When GdMg₂Ir (Cmcm) is calculated with r2SCAN+rVV10 (remark: the magnetic order is undecided), the largest atomic moment is 7.10 μB, the magnetisation is 0.00 T, the size of the spin polarisation at Fermi level is 0.00 % and the lead of parallel spins over the best other order is -1 meV per magnetic atom.
When Ni₈Zn (I4/mmm) is calculated with r²SCAN, the largest atomic moment is 0.68 μB, the magnetisation is 0.57 T, the size of the spin polarisation at Fermi level is 71 % and the lead of parallel spins over the best other order is 46 meV per magnetic atom.
We ran r²SCAN on Co₄Zn (I4/m) and found that its largest atomic moment is 1.86 μB, its magnetisation is 1.44 T, its size of the spin polarisation at Fermi level is 54 % and its lead of parallel spins over the best other order is 160 meV per magnetic atom.
When Ag₂ZrF₇ (P2₁/c) is calculated with r2SCAN+rVV10, the largest atomic moment is 0.47 μB, the magnetisation is 0.09 T and the lead of parallel spins over the best other order is 10 meV per magnetic atom.
When Y₇ScCr₈Te₈O₄₈ (P1̄) is calculated with r2SCAN+U, the largest atomic moment is 2.42 μB, the magnetisation is 0.00 T and the lead of parallel spins over the best other order is -6 meV per magnetic atom.
We ran r²SCAN on Ti₅Te (C2/m) and found that its largest atomic moment is 0.67 μB, its magnetisation is 0.00 T, its size of the spin polarisation at Fermi level is 0.00 % and its lead of parallel spins over the best other order is -14 meV per magnetic atom.
When Ga₂VO₄ (Imma) is calculated with r2SCANh, the largest atomic moment is 2.15 μB and the magnetisation is 0.00 T.
When CeSmSi (I4/mmm) is calculated with r2SCAN+rVV10 (remark: 4f moments left out), the largest atomic moment is 0.64 μB, the magnetisation is 0.17 T, the size of the spin polarisation at Fermi level is 27 % and the lead of parallel spins over the best other order is 27 meV per magnetic atom.
We ran r²SCAN on L12 FePt3 (Pm-3m) and found that its largest atomic moment is 3.61 μB, its magnetisation is 0.00 T, its size of the spin polarisation at Fermi level is 0.00 % and its lead of parallel spins over the best other order is -36 meV per magnetic atom. In experiments on it, the ordered moment is 3.3 μB (for Fe). In experiments on FePt3 (disordered, Fm-3m), the saturation moment per atom is 1 μB (disordered by plastic deformation, 24.9 at.% Fe).
When Sc4V23HgGe24 (C2) is calculated with r²SCAN, the largest atomic moment is 1.07 μB, the magnetisation is 0.01 T and the size of the spin polarisation at Fermi level is 2 %.
When InRuO₄ (P2/c) is calculated with r²SCAN, the largest atomic moment is 1.40 μB, the magnetisation is 0.00 T and the lead of parallel spins over the best other order is -82 meV per magnetic atom.
When CrW₇(P₂O₇)₈ (P1̄) is calculated with r2SCAN+U (remark: the magnetic order is undecided), the largest atomic moment is 2.41 μB, the magnetisation is 0.04 T and the lead of parallel spins over the best other order is 0.0 meV per magnetic atom.
We ran r²SCAN on Mn₅Ga (C2/m) and found that its largest atomic moment is 3.77 μB, its magnetisation is 0.00 T, its size of the spin polarisation at Fermi level is 0.00 % and its lead of parallel spins over the best other order is -168 meV per magnetic atom.
We ran r²SCAN on Fe₄Al₃Si (I4/mmm) and found that its largest atomic moment is 1.80 μB, its magnetisation is 0.00 T, its size of the spin polarisation at Fermi level is 0.00 % and its lead of parallel spins over the best other order is -37 meV per magnetic atom.
When Tm₂CoSi₂ (C2/m) is calculated with r²SCAN (remark: 4f moments left out), the largest atomic moment is 0.86 μB, the magnetisation is 0.15 T, the size of the spin polarisation at Fermi level is 54 % and the lead of parallel spins over the best other order is 8 meV per magnetic atom.
We ran r2SCAN+U on MnGe₂O₆ (P4₂/mnm) and found that its largest atomic moment is 2.60 μB, its magnetisation is 0.42 T and its lead of parallel spins over the best other order is 1 meV per magnetic atom.
We ran r²SCAN on Co₃Al (Fm3̄m) and found that its largest atomic moment is 2.10 μB, its magnetisation is 1.26 T, its size of the spin polarisation at Fermi level is 58 % and its lead of parallel spins over the best other order is 93 meV per magnetic atom.
When Bi₂Mn₁₃Al₄Si₂O₂₈ (C2/m) is calculated with r2SCAN+U (remark: the magnetic order is undecided), the largest atomic moment is 4.29 μB, the magnetisation is 0.10 T and the lead of parallel spins over the best other order is -47 meV per magnetic atom.
We ran r²SCAN on Fe₃Zn₂ (I4/mmm) and found that its largest atomic moment is 2.86 μB, its magnetisation is 0.00 T, its size of the spin polarisation at Fermi level is 0.00 % and its lead of parallel spins over the best other order is -42 meV per magnetic atom.
We ran r²SCAN on FeCo₄Al (P3m1) and found that its largest atomic moment is 2.99 μB, its magnetisation is 1.65 T, its size of the spin polarisation at Fermi level is 57 % and its lead of parallel spins over the best other order is 97 meV per magnetic atom.
We ran r²SCAN on Ca24FeRu5O36 (P-3) (remark: the magnetic order is undecided) and found that its largest atomic moment is 3.86 μB, its magnetisation is 0.00 T, its size of the spin polarisation at Fermi level is 0.00 % and its lead of parallel spins over the best other order is -7 meV per magnetic atom.
When CoNiSb₂ (P3̄m1) is calculated with r²SCAN (remark: the magnetic order is undecided), the largest atomic moment is 0.52 μB, the magnetisation is 0.00 T, the size of the spin polarisation at Fermi level is 0.00 % and the lead of parallel spins over the best other order is -4 meV per magnetic atom.
When RhIrO₄ (Cmmm) is calculated with r²SCAN, the largest atomic moment is 0.18 μB, the magnetisation is 0.00 T, the size of the spin polarisation at Fermi level is 0.00 % and the lead of parallel spins over the best other order is -6 meV per magnetic atom.
When cobalt monogermanide (Pm3̄m) is calculated with r²SCAN, the largest atomic moment is 1.00 μB, the magnetisation is 0.44 T, the size of the spin polarisation at Fermi level is 31 % and the lead of parallel spins over the best other order is 78.7 meV per magnetic atom.
When Fe₂Zn (P3̄m1) is calculated with r²SCAN, the largest atomic moment is 2.88 μB, the magnetisation is 1.70 T, the size of the spin polarisation at Fermi level is 58 % and the lead of parallel spins over the best other order is 7 meV per magnetic atom.
When La6TaO12 (R-3) is calculated with r2SCAN+rVV10, the largest atomic moment is 0.15 μB, the magnetisation is 0.04 T, the size of the spin polarisation at Fermi level is 100 % and the lead of parallel spins over the best other order is 11 meV per magnetic atom.
We ran r2SCAN+U on Sr₉Ni₇O₂₁ (R3̄c) (remark: the magnetic order is undecided) and found that its largest atomic moment is 1.68 μB, its magnetisation is 0.00 T and its lead of parallel spins over the best other order is 0.0 meV per magnetic atom.
When Y₂VO₅ (C2/c) is calculated with r2SCAN+U (remark: the magnetic order is undecided), the largest atomic moment is 0.71 μB, the magnetisation is 0.10 T and the lead of parallel spins over the best other order is 0.0 meV per magnetic atom.
We ran r2SCAN+U on Sr₇Cu₁₆GaO₂₄ (P1) (remark: the magnetic order is undecided) and found that its largest atomic moment is 0.60 μB and its magnetisation is 0.02 T.
We ran r²SCAN on CrGa₂ (P4/mmm) and found that its largest atomic moment is 2.68 μB, its magnetisation is 0.00 T, its size of the spin polarisation at Fermi level is 0.00 % and its lead of parallel spins over the best other order is -187 meV per magnetic atom.
We ran r²SCAN on Bi₈In₃Nb₄WO₂₈ (P1) and found that its largest atomic moment is 0.33 μB, its magnetisation is 0.00 T and its lead of parallel spins over the best other order is -2 meV per magnetic atom.
We ran r2SCAN+U on BaY₂CoO₅ (Pnma) and found that its largest atomic moment is 2.50 μB, its magnetisation is 0.00 T and its lead of parallel spins over the best other order is -1 meV per magnetic atom.